Crystal	Symmetry	Functional	Remark	Enthalpy of formation [eV per atom]
Ga2Al2NP3	No. 156	HSE06 hybrid DFT	doubtful: it includes the strain energy of another functional's geometry	-0.51
BaRuO3	No. 186	r2SCAN meta-GGA	-	-2.03
Ba3Sr3Sn2PbGe3	No. 5	DFT (PBEsol)	-	-0.66
ZrMoGe	No. 62	DFT (PBEsol)	-	-0.66
Zr5RuCo4	No. 123	r2SCAN meta-GGA	-	-0.41
TiRu2Ni2Al3	No. 38	SOGGA11	-	-0.69
Pt2ZnGa2	P-3m1	HSE06 hybrid DFT	-	-0.72
Ti6Ni7Al16	No. 225	mBEEF	doubtful: it includes the strain energy of another functional's geometry	-0.64